the aqueous reaction H2O2 + SiH(SiH3)(OSiH3)2 → H2O + Si(OH)(SiH3)(OSiH3)2 (undissociated molecules at 1 mol/L in pure water, no explicit solvent) was studied in r²SCAN-D4/SMD//B3LYP-D4 (remark: checked against only a few measurements), where its free energy of reaction ΔG_r (T = 25 °C) equals -446.8 kJ mol⁻¹.

one gold atom on a suspended hexagonal BN single layer containing a double vacancy was studied in HSE06+rVV10 on r²SCAN+rVV10 geometries (remark: the same calculation in r2SCAN+rVV10 missed its lab check), where its depth of the deepest binding site below the free-atom energy (positive if bound) equals 5.79 eV, its relative energy of the permeation transition state (reference: isolated atom) equals -5.69 eV, its energy at the global minimum site vs. adatom on the pristine sheet equals -5.47 eV and its energy at the through-sheet saddle point with respect to an adatom on the defect-free sheet equals -5.37 eV.

the gas-phase dissociation Pd(OAc)⁺ → Pd + OAc⁺ (rearranged) was studied in ωB97M-V//ωB97X-D3(BJ) (remark: not checked against measurements), where its dissociation energy D_0 equals 1.79 eV.

Within r²SCAN+rVV10 with PBEsol's Born charges and ε∞, (Al, Ta) co-doped rutile TiO2 with 1 Al and 1 Ta on Ti sites in 8 formula units ((001) film, biaxial strain η = 0%, minimum-energy configuration among those sampled, Cm space group, ideal rutile coordinates with a ≤ b, single domain, strain-clamped, at 0 K) (remark: this method missed its lab check; the cell is polar, so this may be a frozen ferroelectric's response; undoped rutile TiO2 comes out much too soft) is found to have a lowest principal static dielectric constant of 85.3, a principal static dielectric constant ε_2 (ε_1 ≤ ε_2 ≤ ε_3) of 88.9 and a highest principal value of the static permittivity tensor of 146.

WF2 surface species on an WSi2(112) slab (tetragonal, Si-terminated) was studied in r²SCAN+rVV10//rev-vdW-DF2 (remark: the same calculation in rev-vdW-DF2 missed its lab check; some starts fell apart, so it may be short-lived), where its formation energy relative to W(s), HF(g) and H2(g) equals -1.40 eV.

A Cl atom (in Cl3W; bonded to W) of the adsorbed product of the step WCl4* → WCl3* + Cl* (earlier: WCl5 dissociates at its bond to Cl) on bare Ru(0001) slab (adsorbate coverage of 0.99 per nm²) was studied in r²SCAN+rVV10 (remark: the product may have lower forms), where its d_Cl-W equals 2.32 Å and its vertical distance above the highest heavy atom of the adsorbate-free surface equals 3.8 Å.

The reaction H(g) + Cl* → HCl(g) (abstraction by a radical) at a surface Si atom on Cl-covered Si(110) (1.25 nm² cell) was studied in RPBE//r²SCAN+rVV10 (remark: r2SCAN+rVV10 missed its lab check on barriers; includes the strain of a crowded layer), where its forward reaction barrier from the adsorbed state equals 0.15 eV, its E_TS − E(separated reactants) equals 0.23 eV, its reverse activation barrier measured from the adsorbed final state equals 1.61 eV and its E_a,overall incl. desorption (largest energy increase from any state to a later one) equals 0.23 eV.

Cu migration by the vacancy mechanism in TaC (Fm-3m) (on C's site, paired with a vacancy of C) was studied in r2SCAN (remark: not checked against measurements; activation energies built on it missed their lab check), where its migration barrier in all three dimensions equals 2.81 eV and its highest saddle-point energy for solute jumps, relative to the most stable solute–vacancy pair equals 2.66 eV.

Within HSE06, Cd on C's site in 4H-SiC (P63mc) (on the 2b site with 4 Si neighbours at a mean 1.88 Å) is found to have an emission FWHM at 300 K for electron capture in charge state +2 of 0.34 eV.

the gas-phase reaction Hacac → CH3C(OH)CHCO + CH3 (Hacac: acetylacetone (enol)) was studied in r²SCAN-D4//PBE0-D3(BJ), where its ΔH_rxn at 298 K equals 349.2 kJ mol⁻¹.

Within r²SCAN with HSE06 band edges, the P interstitial in corundum-type Ga2O3 (at the chemical-potential limit giving the lowest formation energy, Δμ(P) = -0.71 eV (elemental reference)) (remark: a lower state may be missing; an unsure finite-size correction; not checked against measurements) is found to have a defect formation energy at the valence band maximum (q = +5) of -9.79 eV, a defect formation energy at the valence band maximum (q = +4) of -7.43 eV, a defect formation energy at the valence band maximum (q = +3) of -5.41 eV and an energy of defect formation with the Fermi level at the gap centre of 1.55 eV.

Within PBEsol, TaB (Cmcm) (remark: not checked against measurements) is found to have a ballistic conductance per unit area across the (001) plane of 0.574 ×10¹⁵ S/m², a ballistic conductance per unit area across the (100) plane of 0.459 ×10¹⁵ S/m², a ballistic conductance per unit area across the (010) plane of 0.568 ×10¹⁵ S/m², a ballistic conductance per unit area across the (110) plane of 0.476 ×10¹⁵ S/m², a ballistic conductance per unit area across the (101) plane of 0.501 ×10¹⁵ S/m² and a ballistic conductance per unit area across the (011) plane of 0.575 ×10¹⁵ S/m².

The reaction O-H* + MoO2Cl2 → O-MoO2Cl* + HCl at a full inhibitor layer of benzotriazole (bound by benzotriazole + OH* → C6H4N3* + H2O; 3.6 per nm²) on amorphous Al2O3 with 7.2 OH/nm² (1.11 nm² supercell, gas pressure 10 Pa) was studied in transition-state theory on r²SCAN+rVV10 (remark: not checked against measurements; one patch of a glass that a learned potential made; the slab has a lower form; with estimated vibrations), where its Arrhenius activation energy at 400 °C, relative to the adsorbed state equals 1.34 eV, its log10 of the pre-exponential factor for the reaction from the adsorbed state in s⁻¹ at 400 °C equals 11.3, its lg(k/s⁻¹) for the reaction starting from the adsorbed state, 400 °C equals 1.3, its log10(k_−1/s⁻¹) for the reverse step at 400 °C equals 9.0, its Arrhenius-form activation energy for release of the gaseous product from the surface at 400 °C equals 0.52 eV and its log10 of the prefactor of desorption of the gaseous product in s⁻¹ at 400 °C equals 16.1.

Within r²SCAN+rVV10, MoCl5 adsorbed on a full inhibitor layer of 1,2,4-triazole (bound by triazole → C2H3N3*; 2.6 per nm²), less one molecule per cell, on Mo(110) (clean surface) (in-plane cell area 1.54 nm²) is found to have a nearest-neighbour distance from the molecule's Cl to surface Mo of 2.46 Å, a smallest adsorbate–substrate Mo–Mo separation of 2.71 Å, a z-position of the precursor Mo relative to the top heavy atom of the undisturbed layer of 0.0 Å and a Bader charge of the adsorbate of -1.89 e.

Rh (Fm-3m) (stretched along [100] with all other stress components relaxed to a constant 8 GPa hydrostatic pressure, stress and strain in excess of their hydrostatic values) was studied in r2SCAN (remark: run without spin, though a magnetic state lies lower at the highest stress; past the first instability in r2SCAN), where its length of the most stretched Rh–Rh bond at 12.5% tensile strain equals 2.796 Å, its length of the most stretched Rh–Rh bond at 15% tensile strain equals 2.825 Å, its length of the most stretched Rh–Rh bond at 17.5% tensile strain equals 2.854 Å, its length of the most stretched Rh–Rh bond at 20% tensile strain equals 2.884 Å, its length of the most stretched Rh–Rh bond at 22.5% tensile strain equals 2.916 Å and its length of the most stretched Rh–Rh bond at 25% tensile strain equals 2.948 Å.

the loss of H⁺ and H2O from [In(C4H4O6)(H2O)4]⁺ to give [In(C4H4O6)(OH)(H2O)2] in water (ligand, in any protonation state: L-tartrate) was studied in ωB97M-V/C-PCM//B3LYP-D4 with no outer waters and a literature proton hydration energy (remark: the same calculation in ωB97M-V/SMD missed its lab check), where its pK_a at 25 °C equals -3.9.